Calculated properties

With DFT-HSE06, we obtain for the neutral Sc self-interstitial in Sc6PtTe2 (#157) (27-atom supercell, elemental reference states) (remark: doubtful: it includes the strain energy of another functional's geometry) a formation enthalpy of 3.45 eV.